| Formula | Symmetry | System | Theory | Remark | Result | experiment |
|---|---|---|---|---|---|---|
| CsHgBr3 | Pm-3m | - | r2SCAN | doubtful | DOS within ~0.2 eV of EF 0.105 states/eV per atom | - |
| CoBa2Si2O7 | P-421m, #113 | shear strain of +1.5% between the [110] and [001] directions | PET-OMat-S (machine-learned potential) | - | strain energy per atom 0.453 meV atom⁻¹; τ 0.604 GPa | - |
| WSiC2 | P3m1, #156 | under biaxial strain of +1.5% in the (0001) plane | PBEsol | without LO-TO splitting | top zone-centre optical mode 753 cm-1 | - |
| Pd2TeSe3 | P21 | +1% uniaxial strain along [001] | PET-OMat-S (machine-learned potential) | - | volume per atom 22 Å³/atom | - |
| Sn | P4/nmm | +2% uniaxial strain along [001], other dimensions held | PBEsol | - | mean distance to the closest neighbouring atom 3.119 angstrom; minimum first-shell distance around Sn 3.119 angstrom; longest center-to-vertex distance in the Sn coordination polyhedron 3.166 angstrom | - |
| Fe-Co-Pd-Ni compound Fe2CoPd2Ni3 | Pmm2, #25 | - | EAM (force field) | - | lowest optical-branch frequency at the BZ center (negative for an imaginary mode) 116.0 cm-1 | - |
| niobium vanadium nitride NbVN2 | P-6m2, #187 | - | PBEsol | doubtful: it includes the strain energy of another functional's geometry | enthalpy of formation -1.3 eV per atom | - |
| CrBSnO5 | P3121, #152 | - | r2SCAN | - | magnetic moment 0.1 μB per atom | - |
| zirconium platinum sulfide ZrPtS4 | - | 2D sheet, uniaxially strained in-plane by +2%, normal to a shortest lattice vector, remaining dimensions unchanged | PBEsol | - | strain energy per atom 2.036 meV atom⁻¹; in-plane uniaxial stress (+ tensile, − compressive) 0.983 N/m | - |
| berlinite (AlPO4) | - | -2.4% biaxial (11-20) strain at constant perpendicular cell length | PBEsol+D3(BJ) | - | calculated band gap 5.9 eV | unstrained AlPO4 (phase not stated): optical gap 8.1 eV |
| GaAlNAs | Pmm2 | - | r2SCAN | - | a 3.539 angstrom; b 3.619 angstrom; c lattice constant 5.010 angstrom; mass per unit volume 4.804 g/cm³; mean distance to the closest neighbouring atom 2.097 angstrom; minimum first-shell distance around As 2.349 angstrom | - |
| Zr2SiGeO8 | Cm | - | BLYP | - | calculated band gap 3.3 eV | - |
| molybdenum selenide MoSe2 | - | 2D sheet, ε_biax = +2% in plane | PBE0@PBE | - | ionisation energy 5.9 eV | - |
| silver indium vanadium oxide AgInV2O6 | P4/mmm, #123 | - | PET-OMat-S (machine-learned potential) | without LO-TO splitting | top zone-centre optical mode 839 cm-1 | - |
| gallium aluminum phosphide Ga3AlP4 | Amm2, #38 | under an applied pressure of 1.5 GPa | PBE+D3 | - | calculated band gap 1.6 eV | - |
| Nb-Co-Al compound NbCoAl2 | P4/mmm, #123 | ferromagnetic (001) sheets with alternating magnetization | PBEsol | - | magnetic moment 0.0 μB per atom | - |